Calculated properties

With r2SCAN meta-GGA, we obtain for Mg2LuAs2 (P-3m1) a formation energy of -0.95 eV/atom.

Calculations on 2H-NbS2 (P63/mmc) with HSE06+D3(BJ) yield a lowest optical phonon at the zone centre (negative if imaginary) of 44.88 cm⁻¹.

With HSE06 hybrid DFT, we obtain for LaSc3GaN5 (R3m) (lattice parameters set to YSc3GaN5 values) a theoretical smallest direct gap of 1.499 eV.

Calculations on Ga2AlN3 (Imm2) (under biaxial strain of +2% in the (001) plane) with GGA-PBEsol yield an energy relative to the unstrained cell of 6.796 meV/atom and a mean in-plane stress, positive in tension of 4.856 GPa.

With r2SCAN meta-GGA, we obtain for BeCdSn2Sb3As (Cm) a density of 5.596 g/cm³, a mean distance to the nearest neighbour of 2.489 Å, a lattice constant a of 8.834 Å, a lattice constant b of 8.832 Å, a lattice constant c of 7.482 Å and a β of the conventional cell of 125.7 °.

Calculations on ordered Sr0.75Ca0.25Br2 (I4/mmm) (+3% strain along [001], no Poisson relaxation) with r2SCAN meta-GGA (remark: without LO-TO splitting) yield a highest zone-center phonon of 150 cm-1.

Calculations on ordered Hg0.75Zn0.25S0.25Te0.75 (R3m) (under biaxial strain of +2.4% in the (11-20) plane) with r2SCAN meta-GGA (remark: without LO-TO splitting) yield a highest zone-center phonon of 255 cm-1.

With M06-2X, we obtain for Zn3SSe2 (P3m1) a theoretical smallest direct gap of 5.363 eV.